{"compound": "initially clean monoclinic WO3(001) with 0.9 O per nm² each replaced by 2 Br", "system": "1.08 nm² surface cell", "method": "r2SCAN+rVV10", "mean Bader charge before modification of surface W bonded to 1 Br of the added atoms [e]": 3.12, "average Bader charge on surface W atoms with 1 added Br, after surface modification [e]": 3.04, "d_bb(W–O), mean over intact back bonds, before modification, surface W bonded to 1 added Br [Å]": 1.929, "mean bond distance from surface W carrying 1 added Br to its back-bonded O neighbours, intact bonds, after modification [Å]": 1.906}
{"compound": "Pd(111) surface carrying 11.4 adsorbed bromine atoms per nm², with no termination before adsorption", "system": "0.79 nm² surface cell", "method": "r2SCAN+rVV10", "remark": "a rebuilt layer, which a real surface needn't reach; its electronic state is in doubt; r2SCAN+rVV10's magnetism here may be an artefact", "mean Bader charge before the modification, lifted surface Pd bonded to 4 Br of the added atoms [e]": -0.04, "⟨q_Bader⟩ after modification, lifted surface Pd bonded to 4 added Br [e]": 0.47, "avg. d(Pd–Pd) of intact backbonds before modification (lifted surface Pd bound to 4 added Br) [Å]": 2.751, "bond length d_avg after modification (unbroken backbonds to Pd neighbors, lifted surface Pd coordinated to 4 added Br) [Å]": 3.090}
{"compound": "GaN(10-10) with one OH on each top Ga and one H on each top N, after adsorption of 4.1 HF per nm²", "system": "0.99 nm² surface cell", "method": "r2SCAN+rVV10", "remark": "a rebuilt layer, which a real surface needn't reach", "mean Bader charge before modification of surface O bonded to 1 H of the added atoms [e]": -1.26, "average Bader charge on surface O atoms with 1 added H, after surface modification [e]": -1.23}
{"compound": "Au(100) surface carrying 11.9 adsorbed fluorine atoms per nm², with no termination before adsorption", "system": "1.34 nm² surface cell", "method": "r2SCAN+rVV10", "remark": "a rebuilt layer, which a real surface needn't reach", "mean Bader charge before modification of surface Au bonded to 1 F of the added atoms [e]": -0.04, "average Bader charge on surface Au atoms with 1 added F, after surface modification [e]": 0.27, "mean Au–Au back-bond length before modification, for back bonds that stay intact, surface Au bonded to 1 of the added F [Å]": 2.891, "average backbond length to Au after the modification for surface Au bound to 1 of the added F (intact backbonds only) [Å]": 2.882}
{"compound": "H-passivated Ge(111) (one H per top Ge atom) in which 7.2 H/nm² have been swapped for F", "system": "1.25 nm² surface cell", "method": "r2SCAN+rVV10", "mean Bader charge before modification of surface Ge bonded to 1 F of the added atoms [e]": 0.31, "average Bader charge on surface Ge atoms with 1 added F, after surface modification [e]": 0.74, "mean Ge–Ge back-bond length before modification, for back bonds that stay intact, surface Ge bonded to 1 of the added F [Å]": 2.438, "average backbond length to Ge after the modification for surface Ge bound to 1 of the added F (intact backbonds only) [Å]": 2.426}
{"compound": "initially bare InP(110), after adsorbing 2.0 O per nm²", "system": "1.47 nm² cell", "method": "r2SCAN+rVV10", "remark": "a rebuilt layer, which a real surface needn't reach", "mean Bader charge before the modification, lifted surface P bonded to 2 O of the added atoms [e]": -0.82, "⟨q_Bader⟩ after modification, lifted surface P bonded to 2 added O [e]": 2.16}
{"compound": "initially bare anatase TiO2(001) after replacing 1.6 O per nm² with S", "system": "1.28 nm² surface cell", "method": "r2SCAN+rVV10", "remark": "the starting surface has a lower form", "mean Bader charge before modification of surface Ti bonded to 1 S of the added atoms [e]": 2.29, "average Bader charge on surface Ti atoms with 1 added S, after surface modification [e]": 2.22, "d_bb(Ti–O), mean over intact back bonds, before modification, surface Ti bonded to 1 added S [Å]": 1.941, "mean bond distance from surface Ti carrying 1 added S to its back-bonded O neighbours, intact bonds, after modification [Å]": 1.914}
{"compound": "restructured form of adsorbate-free C54-TiSi2(001) after adsorbing 0.6 S per nm²", "system": "1.57 nm² surface cell", "method": "r2SCAN+rVV10", "remark": "a rebuilt layer, which a real surface needn't reach", "mean Bader charge before modification of surface Si bonded to 1 S of the added atoms [e]": -0.56, "average Bader charge on surface Si atoms with 1 added S, after surface modification [e]": 0.01, "mean length of the intact back bonds to Si, Ti before the modification (surface Si bonded to 1 S of the added atoms) [Å]": 2.621, "mean length of the intact back bonds to Si, Ti after the modification (surface Si bonded to 1 S of the added atoms) [Å]": 2.654}
{"compound": "initially clean Si(100)-p(2×2) with buckled dimers after adsorption of 13.5 S atoms per nm²", "system": "1.18 nm² surface cell", "method": "r2SCAN+rVV10", "remark": "a rebuilt layer, which a real surface needn't reach", "mean Bader charge before the modification, lifted surface Si bonded to 4 S of the added atoms [e]": -0.02, "⟨q_Bader⟩ after modification, lifted surface Si bonded to 4 added S [e]": 2.71}